binary-encounter-Bethe (BEB) theory on G0W0 levels//ωB97X-D3(BJ) gives gaseous Ge(OAc)2 (name: bis(acetato)germanium) (remark: not checked against measurements) an electron energy E$_{max}$ at peak ionization cross section of 84 eV.

HSE06 ΔSCF on r²SCAN+rVV10 geometries gives a Sn atom (in C3H10NOSn; bonded to O, C and N, and to 2 O of the surface) of the adsorbed product of the step O-SnMe(NMe2)2* + H2O → O-SnMe(NMe2)(OH)* + HNMe2 (earlier: SnMe(NMe2)3 binds at O-H and loses NMe2 as HNMe2) on amorphous InGaZnO$_4$ bearing 6.9 OH groups per square nanometer (surface coverage 0.86 nm⁻²) (remark: its lab check passed, but had no case like this; one small patch, and a learned potential made the glass; the surface is metastable, as it has a lower form; its calibration, in a metal, may not carry over; the product may have lower forms) a BE(Sn 3d5/2) relative to E$_{vac}$ of the surface prior to adsorption (single-line experimental calibration) of 491.77 eV.

DFT-r2SCAN predicts that a Ga atom (bonded to 4 O; 3.06 Å from the defect) at an O vacancy (charge +2; the missing O was bonded to 1 Ga and 2 Zn; nearest metals Zn at 2.5 Å, Zn at 2.5 Å, Ga at 2.8 Å, Ga at 3.1 Å and Ga at 3.4 Å) in amorphous Ga-Zn oxide (Ga:Zn = 1:1) (remark: not checked against measurements; a learned potential made the glass; includes a lasting rearrangement of the glass; without the cell's charged background, about 0.2 eV higher per unit of positive charge; with the core hole its sign may differ) has an initial-state Ga 1s core-level binding energy shift relative to the Ga average in the defect-free film of 0.02 eV and an initial-state ΔBE(Ga 1s) vs. the same atom without the defect of -0.04 eV.

optB86b-vdW on r²SCAN geometries gives Co on N's site in Ta5N6 (space group P63/mcm) (remark: not checked against measurements) a dissolution energy of Co with bulk Co and N$_2$ as reference states of 3.42 eV.

DFT-r2SCAN gives N incorporated on the O sublattice adjacent to Y incorporated on the Ge sublattice in alpha-quartz germanium dioxide (lowest-energy configuration for each charge state) (remark: the pair may not be bound; not checked against measurements) a charge-state transition level (-2/-1) referenced to the VBM of 2.56 eV, a pressure coefficient of ε(-1/-2) − E$_V$ of -84 meV/GPa and a rate of change with pressure of E$_C$ − E$_T$ for the (-1/-2) level of 125 meV/GPa.

PW6B95-D3(BJ)//ωB97X-D3(BJ) predicts that the gas-phase ligand exchange Ir(acac)(cod) + TiCl4 → Ir(cod)Cl + Ti(acac)Cl3 (acac: acetylacetonate, cod: 1,5-cyclooctadiene) (remark: not checked against measurements) has a relative enthalpy ΔH of the singlet TS in step 2 of 2 at 298 K (separated reactants as zero) of -13.4 kJ mol⁻¹.

DFT-HSE06 gives a Ga vacancy near the interface of Al2O3 on As-terminated In0.5Ga0.5As(001) (5.4 Å into the In0.5Ga0.5As from interface 1, the upper As-terminated (001) face of In0.5Ga0.5As against Al2O3, at a site bonded to 4 As) (remark: one site in one model; one charge is only metastable; the defect moves or rebonds away from this site; this method missed its lab check; includes rebonding) a ΔQ between the relaxed geometries of charge states +2 and +1 of 14.6 amu^½ Å.

DD-PBE0 on HSE06 geometries gives Re incorporated on the Si sublattice in alpha-quartz silica (charge +2, spin 1/2, about C2 symmetry, nucleus: Re with 4 O at 1.77 Å, part of the defect and with the most spin) a N↑ − N↓ in the atom's Voronoi cell of 0.677 electrons.